Calculated properties

hydroxylated α-cristobalite SiO<sub>2</sub>(101) (single silanols, 4.9 OH/nm²), band of the C-C stretch of CH bonded to two C and Hf (the lower in wavenumber of 2 such; one mode per cell) at the reacting site after the step O-Hf(C5H5)(NMe2)2* → O-HfH(C5H5)(NMe2)* + MeN=CH2 (earlier: HfCp(NMe2)3 binds at O-H and loses NMe2 as HNMe2), 1.6 nm² supercell | rev-vdW-DF2 (remark: the product may have lower forms) | average bond length for the stretching mode 1.422 Å
amorphous InGaZnO4 with 6.9 OH per nm², band of the O-H stretch of hydrogen-bonded OH bonded to Ga and In (one mode per cell) at the reacting site after the step O-ZrCl3* + H2O → O-ZrCl2(OH)* + HCl (earlier: ZrCl4 binds at O-H and loses Cl as HCl), 1.2 nm² cell | r²SCAN+rVV10 (remark: one small patch, and a learned potential made the glass; other bonds also changed, which the equation doesn't show; the product may have lower forms) | average bond length for the stretching mode 0.986 Å | Cartesian force constant of the bonded pair projected onto the bond axis 38.5 eV/Å² | hydrogen-bonding distance r(H···O) 1.76 Å